First-principles data

1. GeSSe (No. 156), two-dimensional structure, layer count 2: r2SCAN+D3(BJ) (remark: doubtful) ionisation energy 5.73 eV
2. MoSSe (No. 186), two-dimensional structure, layer count 2: PBE+D3(BJ) (remark: doubtful) ionisation energy 4.46 eV